formula & system & functional & remark & A$_{iso}$(²⁹Si) [MHz] & anisotropic ²⁹Si hyperfine constant b (A∥ = a + 2b) [MHz] \\
\hline
Si-I & C–O defect pair (C$_{i}$–O$_{i}$), charge +1, spin 1/2, about Cs symmetry, nucleus: Si with 1 C at 1.81 Å and 3 Si at 2.34 to 2.39 Å, 1.81 Å from the atom with the most spin & PBEsol on HSE06 geometries & sensitive to the k-mesh; rough, as it's sensitive to the k-mesh; the isotropic part lacks core polarization & 8.63 & -2.44 \\